Simulation summary

Formula  Space group  Case  Theory  Remark  Result
gaseous GeCl2(OMe2)  -  name: dichloro(dimethyl ether)germanium  PBE0-D3(BJ)//ωB97X-D3(BJ)  not checked against measurements  IE_v 9.24 eV; adiabatic ionization energy 8.57 eV; adiabatic EA with the anion optimized to a complex of weakly interacting fragments 1.11 eV; vertical photodetachment energy of the anion (loosely associated fragments) 1.90 eV
the reaction CH3OH* → CH2OH* + H* on Ni-terminated δ-Ni2Si(100) (axes b < a < c)  -  -  RPBE//rev-vdW-DF2  not checked against measurements  reaction energy with each species adsorbed separately 0.65 eV
transition state for diffusion of N into the Si-terminated C54-TiSi2(111) surface  -  axes a < b < c, 1.5 N atoms/nm², between its most stable site up to 2.15 Å deep and that 2.15 to 4.3 Å deep  rev-vdW-DF2  the clean surface is partly reconstructed  vibrational wavenumber of N in the frozen host (lower of two modes normal to the path) 523 cm-1; higher of the two N vibrational frequencies perpendicular to the path (host atoms fixed) 673 cm-1
interstitial O at the asymmetric 35.4° grain boundary (1 -4 1)/(-11 -4 5) (Σ27) in fcc Rh  -  site ranked 18 of 146 from the most stable by a learned potential, 1.09 solute atoms per nm²  PBEsol  not checked against measurements  E_seg relative to the most stable site in bulk Rh (negative if bound) -1.64 eV
3C-SiC (F-43m) with Sb on 6.25% of the Si sites (3.0×10²¹ cm⁻³)  -  periodic array of neutral dopants, at the undoped r2SCAN lattice, no spin-orbit coupling  TASK on r2SCAN geometries  not checked against measurements  shift of the valence band maximum on doping, referenced to the host atomic cores -0.123 eV; unfolded spectral weight of the valence band maximum 97 %; Sb contribution to the valence band maximum 3.1 %; doping-induced conduction band edge shift (aligned at the host cores) -0.211 eV; unfolded spectral weight of the conduction band minimum 98 %; fraction of the conduction band edge state on antimony 14 %
the reactant complex of the gas-phase abstraction Ru(EtCp)(dmpd) + CH3 → Ru(CH3C(CH2)CHC(CH2)CH2)(EtCp) + CH4  -  doublet; dmpd: 2,4-dimethylpentadienyl  PW6B95-D3(BJ)//ωB97X-D3(BJ)  not checked against measurements  relative enthalpy at 298 K (vs. separated reactants) -20.8 kJ/mol
gaseous Ni(N2)  -  name: (dinitrogen)nickel  CCSD(T)//ωB97X-D3(BJ)  not checked against measurements; a large triples correction  IE_v 7.45 eV; adiabatic ionization energy 7.31 eV; adiabatic EA with the anion optimized to a complex of weakly interacting fragments 0.27 eV
fcc Ir  Fm-3m  Re_Ir-V_Ir complex, in the most stable geometry along its diffusion pathway  PBEsol  a rival form or path lies close; this method missed its lab check  relaxation volume -5.0 Å3